Simulation summary

single Sb atom inserted into an amorphous SiCN:H network with 39 at.% H, net charge +2, Fermi energy at midgap, cell average over ground-state sites by r²SCAN+rVV10 on r²SCAN geometries (remark: not checked against measurements; the glass is a bond-switching model) -> solution energy (against bulk Sb) 4.27 eV, solution energy (against a free Sb atom) 1.48 eV
amorphous SiO2 of ordinary density, built by bond switching, one H2 molecule, at one cell's lowest site, centred 2.99 Å from the nearest atom of the undisturbed glass, closest contact H to O 2.64 Å by r²SCAN on r²SCAN+rVV10 geometries (remark: not checked against measurements; the glass is a bond-switching model) -> solution energy (from the free gas, negative if bound) -0.04 eV
interstitial Ba in organosilicate glass (SiCOH) with a CH3/Si ratio of 2/3, total cell charge 0, mean over cells of the lowest-energy site by r²SCAN+rVV10 on r²SCAN geometries (remark: not checked against measurements; the glass is a bond-switching model) -> solution energy (against bulk Ba) -0.28 eV, solution energy (against a free Ba atom) -2.48 eV
organosilicate glass (SiCOH) with two methyl groups to three Si (modelled as Si27C18O45H54), one Kr atom, at one cell's lowest site, centred 2.77 Å from the nearest atom of the undisturbed glass, closest contact Kr to H 2.90 Å by rev-vdW-DF2 on r²SCAN+rVV10 geometries (remark: not checked against measurements; the glass is a bond-switching model) -> solution energy (from the free gas, negative if bound) -0.24 eV
Al3Sc in Pm-3m, no. 221, Ti_Al by RPBE on r²SCAN geometries (remark: not checked against measurements) -> solution energy (against bulk Ti and bulk Al) 0.59 eV
interstitial Ga atom in porous organosilicate glass (SiCOH) with two methyls per three Si atoms, total cell charge 0, mean over cells of the lowest-energy site by PBEsol on r²SCAN geometries (remark: not checked against measurements; the glass is a bond-switching model) -> solution energy (against bulk Ga) 2.62 eV, solution energy (against a free Ga atom) -0.45 eV
RuTi in Pm-3m, no. 221, Cu_Ti, element-rich limits at μi = μi(pure element) or where a vacancy formation energy reaches zero, other compounds neglected by PBEsol on r²SCAN geometries (remark: not checked against measurements; may not be converged with the cell's size) -> solution energy (Ru-rich, Cu from bulk Cu) 0.27 eV, solution energy (Ti-rich, Cu from bulk Cu) 1.78 eV
WN in Pm-3m, no. 221, Mn_W by DFT (r2SCAN) (remark: not checked against measurements) -> solution energy (against bulk Mn and bulk W) 0.92 eV
H-containing amorphous SiOCN (11 at.% H, simulated as Si40O40N18C10H14), one Xe atom, most favorable site in one cell, center to nearest glass atom 2.82 Å before insertion, shortest contact after insertion 2.84 Å for Xe–H by PBE0-D3(BJ) on r²SCAN+rVV10 geometries (remark: not checked against measurements; the glass is a bond-switching model) -> solution energy (from the free gas, negative if bound) -0.26 eV
P-doped silica glass (PSG, atomic P/Si = 1/8, Si32P4O74 supercell), one HCl molecule, most favorable site in one cell, center to nearest glass atom 3.06 Å before insertion, shortest contact after insertion 1.86 Å for H–O by PBE0-D3(BJ) on r²SCAN+rVV10 geometries (remark: not checked against measurements; the glass is a bond-switching model; for the intact gas, which may also react with the glass) -> solution energy (from the free gas, negative if bound) -0.41 eV
aluminum interstitial in amorphous Ti42Si8N50, inserted into the largest voids, then relaxed, average over sites by DFT (r2SCAN) (remark: not checked against measurements; a learned potential made the glass) -> solution energy (against bulk Al) -0.35 eV
PtAl2 in Fm-3m, C trapped at a vacancy of Pt, C next to 8 Al, including the vacancy's formation, C taken from diamond, removed Pt referred to the pure element by DFT (r2SCAN) (remark: not checked against measurements) -> solution energy (without zero-point energy) 3.87 eV
TiC in Fm-3m, interstitial H, most stable site, H next to 1 C, H taken from H2 gas by r²SCAN+rVV10 on rescaled r²SCAN geometries (remark: not checked against measurements) -> solution energy (without zero-point energy) 0.92 eV, solution energy (with zero-point energy from r2SCAN) 1.09 eV
H-free amorphous silicon oxycarbide with 9 at.% C (Si42C10O64 model), one triplet O2 molecule, at the minimum-energy site of one simulation cell, centre 3.1 Å from the closest atom of the guest-free glass, closest contact O···O = 3.02 Å by r²SCAN on r²SCAN+rVV10 geometries (remark: not checked against measurements; the glass is a bond-switching model; the search can miss sites where the gas takes an electron or reacts) -> solution energy (from the free gas, negative if bound) -0.09 eV
rhodium interstitial in amorphous Al2O3, net charge +3, Fermi energy at midgap, cell average over ground-state sites by HSE06 on r²SCAN geometries (remark: not checked against measurements; a learned potential made the glass) -> solution energy (against a free Rh atom) -0.20 eV
TaN in P-62m, interstitial O, most stable site, O next to 4 Ta and 6 N, O taken from H2O with release of H2 by DFT (r2SCAN) (remark: not checked against measurements) -> solution energy (without zero-point energy) 0.13 eV, solution energy (with zero-point energy) -0.05 eV
strontium interstitial in amorphous SiO2, net charge +2, Fermi energy at midgap, cell average over ground-state sites by DD-PBE0 on r²SCAN geometries (remark: not checked against measurements; a learned potential made the glass) -> solution energy (against a free Sr atom) -5.20 eV
interstitial Ru impurity in a-Si:H with hydrogen concentration of 10 at.%, net charge -1, Fermi energy at midgap, cell average over ground-state sites by DD-PBE0 on r²SCAN geometries (remark: not checked against measurements; a learned potential made the glass; an electronic state is unsure; the glass settled further in some cells) -> solution energy (against a free Ru atom) -6.92 eV
RhAl in Pm-3m, no. 221, B bound to the Rh vacancy, B with 8 Al and 6 Rh neighbors, incl. vacancy formation, μ_B from α-rhombohedral B, μ_Rh from pure Rh by PBEsol on rescaled r²SCAN geometries (remark: not checked against measurements) -> solution energy (without zero-point energy) 4.29 eV
Ta2C in P-3m1, Mo on Ta's site by DFT (r2SCAN) (remark: not checked against measurements) -> solution energy (against bulk Mo and bulk Ta) 0.96 eV
extra Ru atom in H-free amorphous silicon oxycarbide with 9% C, net charge +3, Fermi energy at midgap, cell average over ground-state sites by r²SCAN+rVV10 on r²SCAN geometries (remark: not checked against measurements; the glass is a bond-switching model) -> solution energy (against bulk Ru) 9.03 eV, solution energy (against a free Ru atom) 2.36 eV
WSi2 in I4/mmm, no. 139, Ag_W, element-rich limits at μi = μi(pure element) or where a vacancy formation energy reaches zero, other compounds neglected by RPBE on r²SCAN geometries (remark: not checked against measurements; may not be converged with the cell's size) -> solution energy (W-rich, Ag from bulk Ag) 3.78 eV, solution energy (Si-rich, Ag from bulk Ag) 2.87 eV
an extra Cu atom in amorphous LaAlO3, charge +1, Fermi level at mid-gap, mean over cells' lowest sites by HSE06 on r²SCAN geometries (remark: not checked against measurements; a learned potential made the glass) -> solution energy (against a free Cu atom) -2.36 eV
TiAl3 in I4/mmm, Fe on Ti's site, rich limits set by the pure elements or spontaneous vacancies, ignoring other compounds by optB86b-vdW on r²SCAN geometries (remark: not checked against measurements) -> solution energy (Ti-rich, Fe from bulk Fe) 1.25 eV, solution energy (Al-rich, Fe from bulk Fe) -0.37 eV
amorphous SiO2 with one OH group to six Si (modelled as Si36O75H6), one N2 molecule, at one cell's lowest site, centred 3.21 Å from the nearest atom of the undisturbed glass, closest contact N to O 3.01 Å by rev-vdW-DF2 on r²SCAN+rVV10 geometries (remark: not checked against measurements; the glass is a bond-switching model) -> solution energy (from the free gas, negative if bound) -0.28 eV
Mo in Im-3m, no. 229, one boron atom captured by a single vacancy, CN(B–Mo) = 13, incl. E_f(vacancy), ref. rhombohedral α-B by r²SCAN+rVV10 on rescaled r²SCAN geometries (remark: not checked against measurements) -> solution energy (without zero-point energy) 2.14 eV
additional cobalt atom in an amorphous SiOCN matrix containing 11% hydrogen, net charge -1, Fermi energy at midgap, cell average over ground-state sites by DFT (r2SCAN) (remark: not checked against measurements; the glass is a bond-switching model) -> solution energy (against bulk Co) 2.77 eV, solution energy (against a free Co atom) -1.86 eV
zinc interstitial in amorphous WN, inserted into the largest voids, then relaxed, average over sites by PBEsol on r²SCAN geometries (remark: not checked against measurements; a learned potential made the glass; the glass settled further at some sites) -> solution energy (against bulk Zn) 0.75 eV
ruthenium interstitial in amorphous HfAl2O5, net charge +2, Fermi energy at midgap, cell average over ground-state sites by r²SCAN+rVV10 on r²SCAN geometries (remark: not checked against measurements; a learned potential made the glass; the glass settled further in some cells) -> solution energy (against bulk Ru) 2.49 eV, solution energy (against a free Ru atom) -4.18 eV
NiAl in Pm-3m, no. 221, Zr_Al by RPBE on r²SCAN geometries (remark: not checked against measurements) -> solution energy (against bulk Zr and bulk Al) 0.96 eV
Si46N32C26H28 model of a-SiCN:H at 21 at% H, one Ar atom, most favorable site in one cell, center to nearest glass atom 2.52 Å before insertion, shortest contact after insertion 2.58 Å for Ar–H by rev-vdW-DF2 on r²SCAN+rVV10 geometries (remark: not checked against measurements; the glass is a bond-switching model) -> solution energy (from the free gas, negative if bound) -0.13 eV
TiAlN2 in I41/amd, no. 141, Mo_Ti, chemically ordered alloy by PBEsol on r²SCAN geometries (remark: not checked against measurements) -> solution energy (against bulk Mo and bulk Ti) 2.69 eV